At the r2SCAN level, LaHCl (space group P4/nmm) shows a r.m.s. velocity on the Fermi surface of 2.76 10⁵ m/s and a middle plasma frequency divided by the lowest of 4.1.
According to r2SCAN, La2RuCuH2 (space group R3m) has a r.m.s. velocity on the Fermi surface of 3.71 10⁵ m/s and a middle plasma frequency divided by the lowest of 1.0.